* bare ZrN(100), ordered monolayer of the thiol C4H10S (R-SH → RS* + ½ H2, R = butyl), 4.77 molecules per nm², 1 per cell: rev-vdW-DF2 gauche defect count of the molecular tails 0 per cell, mean number of surface anchoring bonds 2 per molecule, mean bond length between adsorbate S and surface Zr 2.73 Å
* pristine (001) facet of monoclinic-phase HfO2, ordered monolayer of the phosphonic acid C11H23O3P (R-PO(OH)2 → RPO3H* + H*, R = undec-10-enyl, H* on a surface anion), molecules packed at 3.79 per nm², 1 to a cell: rev-vdW-DF2 (remark: includes a rearrangement of the surface) gauche defect count of the molecular tails 0 per cell, mean number of surface anchoring bonds 3 per molecule, mean bond length between adsorbate O and surface Hf 2.28 Å
* bare tetragonal SrTiO3(001), SrO-ended, ordered monolayer of the phosphonic acid C4H11O3P (R-PO(OH)2 → RPO3H* + H*, R = butyl, H* on a surface anion), molecules packed at 4.95 per nm², 3 to a cell: rev-vdW-DF2 gauche defect count of the molecular tails 0 per cell, mean number of surface anchoring bonds 3 per molecule, mean bond length between adsorbate O and surface Sr 2.63 Å
* clean Ag(111), ordered monolayer of the carboxylic acid C11H5F17O2 (R-COOH → RCOO* + ½ H2, R = 1H,1H,2H,2H-perfluorodecyl), molecules packed at 2.32 per nm², 1 to a cell: rev-vdW-DF2 gauche defect count of the molecular tails 1 per cell, mean number of surface anchoring bonds 2 per molecule, mean bond length between adsorbate O and surface Ag 2.29 Å
* bare GaN(10-10), ordered monolayer of the phosphonic acid C18H39O3P (R-PO(OH)2 → RPO3H* + H*, R = octadecyl, H* on a surface anion), 2.43 molecules per nm², 2 per cell: rev-vdW-DF2 (remark: protons moved, so the layer isn't quite the equation's product) gauche defect count of the molecular tails 0 per cell, mean number of surface anchoring bonds 2 per molecule, mean bond length between adsorbate O and surface Ga 1.85 Å
* uncoated rutile-phase TiO2(110), ordered monolayer of the amine C12H27N (R-NH2 → RNH2*, R = dodecyl), molecules packed at 5.23 per nm², 2 to a cell: rev-vdW-DF2 (remark: sensitive to the slab's thickness; not every molecule is bonded to the surface) gauche defect count of the molecular tails 0 per cell, mean number of surface anchoring bonds 0.5 per molecule, bond length between the molecule's anchoring N atom and the substrate Ti 2.25 Å
* Ge(111) surface whose outermost atoms are each bonded to one terminal H, ordered monolayer of the alkene C6H12 (Ge-H* + R-CH=CH2 → Ge-CH2CH2R*, R = butyl), molecules packed at 4.81 per nm², 2 to a cell: rev-vdW-DF2 gauche defect count of the molecular tails 0 per cell, mean number of surface anchoring bonds 1 per molecule, mean bond length between adsorbate C and surface Ge 2.01 Å
* uncoated MgO(100) substrate, ordered monolayer of the amine C10H6F17N (R-NH2 → RNH2*, R = 1H,1H,2H,2H-perfluorodecyl), molecules packed at 2.84 per nm², 1 to a cell: rev-vdW-DF2 gauche defect count of the molecular tails 1 per cell, mean number of surface anchoring bonds 1 per molecule, bond length between the molecule's anchoring N atom and the substrate Mg 2.27 Å
* uncoated AlN(10-10) substrate, ordered monolayer of the carboxylic acid C5H10O2 (R-COOH → RCOO* + H*, R = butyl, H* on a surface anion), molecules packed at 4.32 per nm², 2 to a cell: rev-vdW-DF2 gauche defect count of the molecular tails 0 per cell, mean number of surface anchoring bonds 1.5 per molecule, mean bond length between adsorbate O and surface Al 1.84 Å
* clean wz-ZnO(10-10) surface, ordered monolayer of the sulfonic acid C18H38O3S (R-SO3H → RSO3* + H*, R = octadecyl, H* on a surface anion), molecules packed at 2.39 per nm², 2 to a cell: rev-vdW-DF2 gauche defect count of the molecular tails 0 per cell, mean number of surface anchoring bonds 2 per molecule, mean bond length between adsorbate O and surface Zn 2.01 Å
* clean Al(111), ordered monolayer of the thiol C11H22S (R-SH → RS* + ½ H2, R = undec-10-enyl), molecules packed at 4.84 per nm², 1 to a cell: rev-vdW-DF2 gauche defect count of the molecular tails 0 per cell, mean number of surface anchoring bonds 2 per molecule, mean bond length between adsorbate S and surface Al 2.45 Å
* bare (1-102)-oriented α-Al2O3 substrate, ordered monolayer of the carboxylic acid C5H10O2 (R-COOH → RCOO* + H*, R = butyl, H* on a surface anion), molecules packed at 4.11 per nm², 1 to a cell: rev-vdW-DF2 gauche defect count of the molecular tails 0 per cell, mean number of surface anchoring bonds 2 per molecule, mean bond length between adsorbate O and surface Al 1.92 Å
* bare θ-TaN(0001), Ta termination, ordered monolayer of the amine C4H11N (R-NH2 → RNH2*, R = butyl), molecules packed at 4.48 per nm², 1 to a cell: rev-vdW-DF2 gauche defect count of the molecular tails 0 per cell, mean number of surface anchoring bonds 1 per molecule, bond length between the molecule's anchoring N atom and the substrate Ta 2.32 Å
* clean Ni(111), ordered monolayer of the thiol C11H22S (R-SH → RS* + ½ H2, R = undec-10-enyl), molecules packed at 3.85 per nm², 1 to a cell: rev-vdW-DF2 gauche defect count of the molecular tails 0 per cell, mean number of surface anchoring bonds 2 per molecule, mean bond length between adsorbate S and surface Ni 2.18 Å
* clean Pt(111), ordered monolayer of the alcohol C8H18O (R-OH → RO* + ½ H2, R = octyl), molecules packed at 4.28 per nm², 2 to a cell: rev-vdW-DF2 gauche defect count of the molecular tails 0 per cell, mean number of surface anchoring bonds 1.5 per molecule, mean bond length between adsorbate O and surface Pt 2.12 Å
* clean Ir(111), ordered monolayer of the carboxylic acid C12H22O2 (R-COOH → RCOO* + ½ H2, R = undec-10-enyl), molecules packed at 4.49 per nm², 2 to a cell: rev-vdW-DF2 gauche defect count of the molecular tails 0 per cell, mean number of surface anchoring bonds 2 per molecule, mean bond length between adsorbate O and surface Ir 2.11 Å
* clean Co(0001), ordered monolayer of the alcohol C12H26O (R-OH → RO* + ½ H2, R = dodecyl), molecules packed at 4.76 per nm², 1 to a cell: rev-vdW-DF2 gauche defect count of the molecular tails 0 per cell, mean number of surface anchoring bonds 3 per molecule, mean bond length between adsorbate O and surface Co 1.99 Å
* clean Cu(100), ordered monolayer of the sulfonic acid C4H10O3S (R-SO3H → RSO3* + ½ H2, R = butyl), molecules packed at 4.51 per nm², 2 to a cell: rev-vdW-DF2 gauche defect count of the molecular tails 0 per cell, mean number of surface anchoring bonds 3 per molecule, mean bond length between adsorbate O and surface Cu 2.10 Å
* uncoated RuAl(110) substrate, ordered monolayer of the carboxylic acid C12H24O2 (R-COOH → RCOO* + ½ H2, R = undecyl), molecules packed at 3.99 per nm², 1 to a cell: rev-vdW-DF2 (remark: r2SCAN+rVV10's magnetism here may be an artefact) gauche defect count of the molecular tails 0 per cell, mean number of surface anchoring bonds 2 per molecule, mean bond length between adsorbate O and surface Ru 2.12 Å
* bare TiN(100), ordered monolayer of the sulfonic acid C4H10O3S (R-SO3H → RSO3* + ½ H2, R = butyl), 4.48 molecules per nm², 2 per cell: rev-vdW-DF2 gauche defect count of the molecular tails 0 per cell, mean number of surface anchoring bonds 2 per molecule, mean bond length between adsorbate O and surface Ti 2.07 Å
* bare (001) facet of the β polymorph of Mo2N, ordered monolayer of the carboxylic acid C19H38O2 (R-COOH → RCOO* + ½ H2, R = octadecyl), molecules packed at 3.69 per nm², 2 to a cell: rev-vdW-DF2 (remark: r2SCAN+rVV10's magnetism here may be an artefact) gauche defect count of the molecular tails 0 per cell, mean number of surface anchoring bonds 2 per molecule, mean bond length between adsorbate O and surface Mo 2.12 Å
* clean Pd(111), ordered monolayer of the phosphonic acid C8H19O3P (R-PO(OH)2 → RPO3H* + ½ H2, R = octyl), molecules packed at 4.36 per nm², 2 to a cell: rev-vdW-DF2 (remark: r2SCAN+rVV10's magnetism here may be an artefact) gauche defect count of the molecular tails 0 per cell, mean number of surface anchoring bonds 2.5 per molecule, mean bond length between adsorbate O and surface Pd 2.24 Å